Task: estimate the r²SCAN result for a Ga atom (bonded to 4 O; 3.39 Å from the defect) at interstitial H (charge +1; as a hydroxyl; nearest metals Ga at 2.4 Å, Ga at 2.5 Å, Ga at 3.0 Å, Ga at 3.3 Å and Ga at 3.4 Å) in amorphous Ga$_{2}$O$_{3}$ (a-Ga$_{2}$O$_{3}$) (remark: such values missed their lab check; a learned potential made the glass).
Answer: NQCC C_Q for Ga-71 21.1 MHz and η$_{Q}$ 0.81